r²SCAN+D4 run on Th2CI3 (space group C2/m), (40-1) facet finished: surface formation energy = 0.1 J m-2
r²SCAN+rVV10 run on CsAgSe4 (space group P2_12_12_1), (001) facet finished: ionization potential = 4.2 eV
DFT (r2SCAN) run on CaNi2F6 (space group P-31m) (remark: the magnetic order is undecided) finished: net magnetization = 0.4 Bohr magnetons per atom
DFT (r2SCAN) run on CeRh3 (space group Pm-3m) finished: net magnetization = 0.0 Bohr magnetons per atom
DFT (r2SCAN) run on BaGd2Te4 (space group Pnma) (remark: the magnetic order is undecided) finished: net magnetization = 0.0 Bohr magnetons per atom
DFT (r2SCAN) run on NbAu2 (space group P6/mmm), (10-12) facet finished: work function φ = 4.6 eV
DD-r²SCANH with spin-orbit coupling run on Ca2YSbO6 (space group P2_1/c) finished: theoretical band gap = 7.2 eV
DFT (r2SCAN) run on Zr3TiCu2 (space group P4mm) finished: formation enthalpy = -0.1 eV/atom